| Compound | Symmetry | System | Theory | Remark | Result |
|---|---|---|---|---|---|
| LiMg3Ag4 | Im-3m | - | r2SCAN | - | near-Fermi-level density of states (DOS, window half-width ≈ 0.4 eV) 0.292 states/eV per atom |
| A15 Ta3Sb | - | - | r2SCAN | - | near-Fermi-level density of states (DOS, window half-width ≈ 0.4 eV) 0.424 states/eV per atom |
| TiW6 | Fmmm | - | PBE | - | near-Fermi-level density of states (DOS, window half-width ≈ 0.4 eV) 0.612 states/eV per atom |
| Ga13Ge2 | R-3m | - | PBE | doubtful | near-Fermi-level density of states (DOS, window half-width ≈ 0.4 eV) 0.264 states/eV per atom |
| SnWO5 | Pmma | H substituting for O (site 1 of 5), 10% H | PBEsol | - | near-Fermi-level density of states (DOS, window half-width ≈ 0.4 eV) 0.199 states/eV per atom |
| Hf2ZrVTiN5 | Imm2 | - | PBEsol | - | near-Fermi-level density of states (DOS, window half-width ≈ 0.4 eV) 0.453 states/eV per atom; spin polarisation near the Fermi level 16.09 %; maximum atom-resolved spin moment 0.910 Bohr magnetons; enthalpy of mixing ΔH_mix from the Immm end members Hf2Zr2TiN5 and Hf2V2TiN5 5.608 meV atom⁻¹ |
| SbVS4 | P-6m2 | germanium atom occupying an antimony lattice site, sublattice concentration 1/4 | LDA | - | near-Fermi-level density of states (DOS, window half-width ≈ 0.4 eV) 0.593 states/eV per atom; spin polarisation near the Fermi level -6.69 %; maximum atom-resolved spin moment 0.316 Bohr magnetons |
| SnGe3 | P6_3mc | - | WC | - | near-Fermi-level density of states (DOS, window half-width ≈ 0.4 eV) 0.080 states/eV per atom |
| rutile-type OsO2 | - | - | vdW-DF-C09 | - | near-Fermi-level density of states (DOS, window half-width ≈ 0.4 eV) 0.544 states/eV per atom |
| δ-MoN | P6_3mc | tungsten atom occupying a molybdenum lattice site (site 2 of 2), sublattice concentration 1/16 | optB86b-vdW | - | near-Fermi-level density of states (DOS, window half-width ≈ 0.4 eV) 0.391 states/eV per atom |
| Pb2Cd2Se3S | I4/mmm | - | LDA | - | near-Fermi-level density of states (DOS, window half-width ≈ 0.4 eV) 0.168 states/eV per atom |
| TaTiCN | P4/mmm | hafnium atom occupying a titanium lattice site, sublattice concentration 1/8 | r2SCAN | - | near-Fermi-level density of states (DOS, window half-width ≈ 0.4 eV) 0.336 states/eV per atom |
| TiN | - | tin atom occupying a titanium lattice site, sublattice concentration 1/16 | LDA | - | near-Fermi-level density of states (DOS, window half-width ≈ 0.4 eV) 0.367 states/eV per atom |
| Co3NiSi8 | Pm-3m | neutral cobalt vacancy, 24-atom simulation cell | r2SCAN | - | near-Fermi-level density of states (DOS, window half-width ≈ 0.4 eV) 0.247 states/eV per atom |
| hP12-WB2 | - | carbon atom occupying a boron lattice site (site 2 of 3), 12.5% C-doped | r2SCAN | - | near-Fermi-level density of states (DOS, window half-width ≈ 0.4 eV) 0.392 states/eV per atom |
| HfTiV2O8 | Cmm2 | neutral vanadium vacancy (site 2 of 2), 24-atom simulation cell | PBEsol | - | near-Fermi-level density of states (DOS, window half-width ≈ 0.4 eV) 0.146 states/eV per atom; spin polarisation near the Fermi level -26.18 %; maximum atom-resolved spin moment 0.295 Bohr magnetons |
| WTi3C4 | R-3m | Mg substituting for Ti (site 2 of 2), 1 in 12 | PBE | - | near-Fermi-level density of states (DOS, window half-width ≈ 0.4 eV) 0.264 states/eV per atom |
| CoNi3Si8 | Cmmm | germanium atom occupying a silicon lattice site (next to 2 Co, 2 Ni and 6 Si), 6.25% Ge-doped | PBEsol | - | near-Fermi-level density of states (DOS, window half-width ≈ 0.4 eV) 0.217 states/eV per atom |
| ZrTi2C3 | P-3m1 | neutral Zr vacancy, 24-atom cell | r²SCAN+SOC | - | near-Fermi-level density of states (DOS, window half-width ≈ 0.4 eV) 0.279 states/eV per atom |
| Si5Ge2Sn3 | R3m | phosphorus atom occupying a silicon lattice site (site 3 of 5), 20% P-doped | LDA | doubtful | near-Fermi-level density of states (DOS, window half-width ≈ 0.4 eV) 0.173 states/eV per atom |
| WMo | C2/m | neutral tungsten vacancy (next to 2 Mo and 6 W), 24-atom simulation cell | r²SCAN+SOC | - | near-Fermi-level density of states (DOS, window half-width ≈ 0.4 eV) 0.526 states/eV per atom |
| TaMoS3Se | P3m1 | neutral antisite molybdenum on the selenium sublattice, 24-atom simulation cell | vdW-DF-C09 | - | near-Fermi-level density of states (DOS, window half-width ≈ 0.4 eV) 0.452 states/eV per atom |
| rock-salt VC | - | - | r2SCAN | - | near-Fermi-level density of states (DOS, window half-width ≈ 0.4 eV) 0.532 states/eV per atom |
| SrAu5 | P6/mmm | - | PBE | - | near-Fermi-level density of states (DOS, window half-width ≈ 0.4 eV) 0.345 states/eV per atom |
| PtNiAl3 | Cm | zinc atom occupying an aluminum lattice site (next to 6 Al, 2 Ni and 3 Pt), -0.5% biaxial strain in the (11-20) plane, 1/18 doping | PBEsol | - | near-Fermi-level density of states (DOS, window half-width ≈ 0.4 eV) 0.254 states/eV per atom |
| InAlSbAs | Pmn2_1 | - | PBE | - | near-Fermi-level density of states (DOS, window half-width ≈ 0.4 eV) 0.027 states/eV per atom |
| Si2CGe | P3m1 | B substituting for C (site 2 of 2), 12.5% B | r²SCAN+D3(BJ) | - | near-Fermi-level density of states (DOS, window half-width ≈ 0.4 eV) 0.097 states/eV per atom |
| Fe4CoPdNi2 | Amm2 | neutral antisite iron on the palladium sublattice, 32-atom simulation cell | r2SCAN | - | near-Fermi-level density of states (DOS, window half-width ≈ 0.4 eV) 0.754 states/eV per atom; spin polarisation near the Fermi level -65.62 %; net spin magnetic moment per cell 62.57 Bohr magnetons; maximum atom-resolved spin moment 3.049 Bohr magnetons |
| Pd4Se5S3 | R3 | - | PBEsol | doubtful: the average over energy may be far from the value at the Fermi level itself, and can even change the other way | near-Fermi-level density of states (DOS, window half-width ≈ 0.4 eV) 0.545 states/eV per atom |
| HfPt2Se6 | P-3m1 | neutral Pt vacancy, 36-atom cell | PBE | - | near-Fermi-level density of states (DOS, window half-width ≈ 0.4 eV) 0.237 states/eV per atom |
| Sn5Ge3Si2 | Cm | aluminum atom occupying a tin lattice site (next to 4 Sn), sublattice concentration 1/15 | LDA | - | near-Fermi-level density of states (DOS, window half-width ≈ 0.4 eV) 0.110 states/eV per atom |
| MoTaS2Se2 | P3m1 | - | PBE | - | near-Fermi-level density of states (DOS, window half-width ≈ 0.4 eV) 0.351 states/eV per atom |